Calculated properties

formula & space group & functional & result \\
\hline
Bi3HfNbO9 & P2_1, no. 4 & r²SCAN+SOC & spin-splitting energy ΔE (VB) 3 meV; CB spin splitting 180 meV; SOC-induced spin-splitting parameter α (conduction band) 0.92 eV Å \\
GeP2Se6 & R3 & r²SCAN+SOC & spin-splitting energy ΔE (VB) 73 meV; CB spin splitting 0.00 meV; SOC-induced spin-splitting parameter α (conduction band) 0.21 eV Å \\
SbPCl4F6 & P4/n, no. 85 & r²SCAN+SOC & spin-splitting energy ΔE (VB) 0.00 meV; k-linear spin-splitting coefficient of the valence band 0.00 eV Å; CB spin splitting 0.00 meV; SOC-induced spin-splitting parameter α (conduction band) 0.00 eV Å \\
Ca7Ge2NbN9 & P2_1/m, no. 11 & r²SCAN+SOC & spin-splitting energy ΔE (VB) 0.00 meV; k-linear spin-splitting coefficient of the valence band 0.00 eV Å; CB spin splitting 0.00 meV; SOC-induced spin-splitting parameter α (conduction band) 0.00 eV Å \\
C7H7IO & Pca21 & r²SCAN+SOC & spin-splitting energy ΔE (VB) 0.00 meV; CB spin splitting 0.00 meV; SOC-induced spin-splitting parameter α (conduction band) 0.07 eV Å \\
InSb3F18 & P-3c1, no. 165 & r²SCAN+SOC & spin-splitting energy ΔE (VB) 0.00 meV; k-linear spin-splitting coefficient of the valence band 0.00 eV Å; CB spin splitting 0.00 meV; SOC-induced spin-splitting parameter α (conduction band) 0.00 eV Å \\
SrGe2F6 & C2/m & r²SCAN+SOC & spin-splitting energy ΔE (VB) 0.00 meV; k-linear spin-splitting coefficient of the valence band 0.00 eV Å; CB spin splitting 0.00 meV; SOC-induced spin-splitting parameter α (conduction band) 0.00 eV Å \\
SrPdP2O7 & Imma & r²SCAN+SOC & spin-splitting energy ΔE (VB) 0.00 meV; k-linear spin-splitting coefficient of the valence band 0.00 eV Å; CB spin splitting 0.00 meV; SOC-induced spin-splitting parameter α (conduction band) 0.00 eV Å \\
C13H13N5O & P-1, no. 2 & r²SCAN+SOC & spin-splitting energy ΔE (VB) 0.00 meV; k-linear spin-splitting coefficient of the valence band 0.00 eV Å; CB spin splitting 0.00 meV; SOC-induced spin-splitting parameter α (conduction band) 0.00 eV Å \\
Rb2PbHg2Te4 & C2/m, no. 12 & r²SCAN+SOC & spin-splitting energy ΔE (VB) 0.00 meV; k-linear spin-splitting coefficient of the valence band 0.00 eV Å; CB spin splitting 0.00 meV; SOC-induced spin-splitting parameter α (conduction band) 0.00 eV Å \\
Ba4LuSbO8 & Cmmm, no. 65 & r²SCAN+SOC & spin-splitting energy ΔE (VB) 0.00 meV; k-linear spin-splitting coefficient of the valence band 0.00 eV Å; CB spin splitting 0.00 meV; SOC-induced spin-splitting parameter α (conduction band) 0.00 eV Å \\
C6H10N8O8Zn3 & P2_1/c, no. 14 & r²SCAN+SOC & spin-splitting energy ΔE (VB) 0.00 meV; k-linear spin-splitting coefficient of the valence band 0.00 eV Å; CB spin splitting 0.00 meV; SOC-induced spin-splitting parameter α (conduction band) 0.00 eV Å \\
C30H40S2 & P-1, no. 2 & r²SCAN+SOC & spin-splitting energy ΔE (VB) 0.00 meV; k-linear spin-splitting coefficient of the valence band 0.00 eV Å; CB spin splitting 0.00 meV; SOC-induced spin-splitting parameter α (conduction band) 0.00 eV Å \\
KBi(NO3)Cl3 & P2_1/c, no. 14 & r²SCAN+SOC & spin-splitting energy ΔE (VB) 0.00 meV; k-linear spin-splitting coefficient of the valence band 0.00 eV Å; CB spin splitting 0.00 meV; SOC-induced spin-splitting parameter α (conduction band) 0.00 eV Å \\
CsH & Pm-3m, no. 221 & r²SCAN+SOC & spin-splitting energy ΔE (VB) 0.00 meV; k-linear spin-splitting coefficient of the valence band 0.00 eV Å; Δ_SO (conduction band) 0.041 eV; CB spin splitting 0.00 meV; SOC-induced spin-splitting parameter α (conduction band) 0.00 eV Å \\
C2H6BaN4O5 & P21/c & r²SCAN+SOC & spin-splitting energy ΔE (VB) 0.00 meV; k-linear spin-splitting coefficient of the valence band 0.00 eV Å; CB spin splitting 0.00 meV; SOC-induced spin-splitting parameter α (conduction band) 0.00 eV Å \\
CuGe2P3 & Cc, no. 9 & r²SCAN+SOC & spin-splitting energy ΔE (VB) 1 meV; k-linear spin-splitting coefficient of the valence band 0.08 eV Å; CB spin splitting 1 meV \\
C6H8CdI2N4 & C2/c & r²SCAN+SOC & spin-splitting energy ΔE (VB) 0.00 meV; k-linear spin-splitting coefficient of the valence band 0.00 eV Å; CB spin splitting 0.00 meV; SOC-induced spin-splitting parameter α (conduction band) 0.00 eV Å \\
NaLiAc2Te4 & P2/m, no. 10 & r²SCAN+SOC & spin-splitting energy ΔE (VB) 0.00 meV; k-linear spin-splitting coefficient of the valence band 0.00 eV Å; CB spin splitting 0.00 meV; SOC-induced spin-splitting parameter α (conduction band) 0.00 eV Å \\
(H3O)2ZrF6 & C2/c, no. 15 & r²SCAN+SOC & spin-splitting energy ΔE (VB) 0.00 meV; k-linear spin-splitting coefficient of the valence band 0.00 eV Å; CB spin splitting 0.00 meV; SOC-induced spin-splitting parameter α (conduction band) 0.00 eV Å \\
Li7Ca2CuN4 & Imm2, no. 44 & r²SCAN+SOC & spin-splitting energy ΔE (VB) 0.00 meV; CB spin splitting 1 meV \\
Y2SnF8 & C2/m, no. 12 & r²SCAN+SOC & spin-splitting energy ΔE (VB) 0.00 meV; k-linear spin-splitting coefficient of the valence band 0.00 eV Å; CB spin splitting 0.00 meV; SOC-induced spin-splitting parameter α (conduction band) 0.00 eV Å \\
BiZnO3 & P-1 & r²SCAN+SOC & spin-splitting energy ΔE (VB) 0.00 meV; k-linear spin-splitting coefficient of the valence band 0.00 eV Å; CB spin splitting 0.00 meV; SOC-induced spin-splitting parameter α (conduction band) 0.00 eV Å \\
ZnPdP2O7 & Imma, no. 74 & r²SCAN+SOC & spin-splitting energy ΔE (VB) 0.00 meV; k-linear spin-splitting coefficient of the valence band 0.00 eV Å; CB spin splitting 0.00 meV; SOC-induced spin-splitting parameter α (conduction band) 0.00 eV Å \\